Sc$_{4}$GaC$_{2}$Bi(11$\bar{2}$0) surface in P$\bar{6}$m2, No. 187, 8.4 Å thick film / HISS / density of states within about 0.2 eV of the Fermi energy 0.200 states/eV per atom
Ti2NbC in C2/m, (100) surface, 9.9 Å film / DFT-HSE06 / density of states within about 0.2 eV of the Fermi energy 0.741 states/eV per atom
IrRh$_{3}$ in I4/mmm, No. 139 / MS-B86bl / density of states within about 0.2 eV of the Fermi energy 1.093 states/eV per atom / average electron speed at the Fermi level 5.006 10⁵ m/s
TiSnTaS$_{6}$ in Cm, No. 8, nanosheet, 2 ML / rev-vdW-DF2 / density of states within about 0.2 eV of the Fermi energy 0.296 states/eV per atom